Simulation summary

C14H4Se12 in P21 was studied in HSE06+D3, where its volume per atom equals 19 Å3/atom.
GaIn2N3 in Amm2, No. 38 was studied in PBEsol, where its volume per atom equals 14 Å3/atom.
Within LDA, CaCdSi2Zn in I-4m2, No. 119 is found to have a volume per atom of 19 Å3/atom.
Al3As4In2Sb in Imm2, No. 44 was studied in optB88-vdW, where its volume per atom equals 27 Å3/atom.
Co4Ni in Immm was studied in PBEsol, where its volume per atom equals 10 Å3/atom.
Within PBEsol, F4Tl2Zn in I4/mmm, No. 139 (+2% biaxial strain in the (001) plane) is found to have a volume per atom of 17 Å3/atom.
Within r2SCAN+rVV10, InS7Sb4 in P-3m1, No. 164 is found to have a volume per atom of 24 Å3/atom.
Within PBEsol, K2AcBiSe4 in P2/m is found to have a volume per atom of 32 Å3/atom.